Computed values

baddeleyite (ZrO₂), carbon-for-oxygen substitution neighboring a magnesium-for-zirconium substitution, charge 0, spin 1, on the O site with 3 Zr at a mean 2.09 Å, about C1 symmetry, nucleus: Zr with 6 O at 2.04 to 2.32 Å and 1 C at 2.52 Å, 2.52 Å from the atom with the most spin by r2SCAN on HSE06 geometries (remark: the isotropic part lacks core polarization; in a test radical the isotropic part was over 25% off the all-electron value) → Zr-91 spin-dipolar hyperfine constant A_dip (A∥ = A_iso + 2A_dip) -4.82 MHz
monoclinic HfO₂ [P2₁/c], indium-for-hafnium substitution neighboring the hydrogen interstitial, in its lowest form at each charge by DD-r2SCAN (remark: not checked against measurements) → (+/0) donor level above the valence band 0.82 eV, rate of change with pressure of E_T − E_V for the (+1/0) level -3 meV/GPa, pressure coefficient of the (+1/0) transition level relative to the conduction band, as depth below the CBM 10 meV/GPa
antiferrodistortive SrTiO₃, vanadium-for-titanium substitution, charge 0, spin 1/2, about C1 symmetry, nucleus: Ti with 6 O at 1.87 to 2.05 Å, 3.87 Å from the atom with the most spin, mean of 2 alike by PBEsol on HSE06 geometries (remark: some of the distortion may be the host's own) → net unpaired spin inside the atomic Voronoi polyhedron 0.034 electrons
clean bixbyite Sc₂O₃(111), reaction Sc* + 3 Hhfac(g) → Sc vacancy holding 3 H + Sc(hfac)3(g) at a top Sc atom (originally bonded to 5 O), 1.67 nm² cell by ωB97M-V//r2SCAN+rVV10 (remark: r2SCAN+rVV10 missed its lab check on which materials etch; the last uptake includes an O atom's return to its site) → overall ΔE per removed atom -1.90 eV
tetragonal rutile SnO₂, calcium-for-tin substitution, charge 0, spin 1, about C2v symmetry, nucleus: Sn with 6 O at 1.96 to 2.14 Å, 2.14 Å from the atom with the most spin, mean of 2 alike by PBEsol on HSE06 geometries → net unpaired spin inside the atomic Voronoi polyhedron -0.007 electrons
TaCl5 adsorbed on Al-terminated Al3Ta(110) precovered with 17.2 H per nm², 1.4 nm² cell by rev-vdW-DF2 (remark: the surface itself rearranges; it may split as it lands; the search may have missed a lower arrangement of the layer; may include a further rebuilding of the surface) → net atoms-in-molecules (AIM) charge of the adsorbate -0.40 e, adsorption-induced work function change 0.25 eV, highest-frequency harmonic mode of the adsorbate 376 1/cm
clean W(110) surface, band of the symmetric Mo-C stretch of C bonded to Mo and O (one mode per cell) at the reacting site after the step Mo(CO)6 → Mo(CO)5* + CO*, 1.1 nm² cell by DFT-PBEsol (remark: such values missed their lab check in r2SCAN+rVV10; the product may have lower forms) → harmonic vibrational frequency 423 1/cm
RhCl3 adsorbed on Si-terminated MnP-type RhSi(011) (axes b < a < c) precovered with 7.6 CH3 per nm², 1.58 nm² cell by optB88-vdW//rev-vdW-DF2 (remark: the same calculation in rev-vdW-DF2 missed its lab check on clean surfaces; the layer rearranges into a higher form than its reference, and a lower one may exist; the search may have missed a lower arrangement of the layer) → adsorption energy (negative values indicate binding) -2.36 eV
1T-HfS₂, cobalt-for-hafnium substitution by r2SCAN+rVV10 (remark: this charge state isn't settled) → net atomic charge of Co from Bader analysis, defect charge state -2 1.02 e
As vacancy complexed with 2 H near the Al₂O₃/Ga-terminated GaAs(001) heterointerface, 1.7 Å into the GaAs from interface 1, the upper cation-terminated (001) face of GaAs against Al2O3 by DFT-r2SCAN (remark: one site in one model; this method missed its lab check) → length of the O-H bond, charge -1 0.976 Å, harmonic O-H stretching-mode wavenumber (q = -1) 3460 1/cm, anharmonic O-H stretch wavenumber, charge state -1 3181 1/cm, harmonic O–D stretching frequency, charge state -1 2519 1/cm, anharmonic ν(O-D), q = -1 2372 1/cm
amorphous In-Ga-Zn oxide (In:Ga:Zn = 3:2:1), Ga atom (neighbours O at 1.86, 1.87 and 1.88 Å; H at 1.57 Å; nearest metal Zn at 3.15 Å; 1.57 Å from the defect) at an O vacancy with one H 3.5 Å away (charge -1; as H on metal; the missing O was bonded to 1 Ga and 3 Zn; the metals nearest to the vacant site are Zn at 1.5 Å, Ga at 1.7 Å, Zn at 2.0 Å, In at 3.3 Å and Ga at 3.5 Å) by LAK ΔSCF on r2SCAN geometries (remark: not checked against measurements; a learned potential made the glass; metals trap two of the electrons, and in HSE06 such forms are almost never as stable as charge +1; without the cell's charged background, about 0.2 eV higher per unit of positive charge) → Ga 2p chemical shift in binding energy, referenced to the average of all Ga sites in the defect-free film -0.25 eV
bare anatase-phase TiO₂ (101) substrate, F atom (in C4F6; bonded to C; F-C 1.30 Å) of reacted hexafluorobutadiene (rearranged), coverage 0.86 per nm² by HSE06 ΔSCF on r2SCAN+rVV10 geometries (remark: its lab check passed, but had no case like this; other products may be lower) → binding energy E_b of the fluorine 1s level with respect to the vacuum level of the surface without adsorbates (calibrated to one measured line) 694.45 eV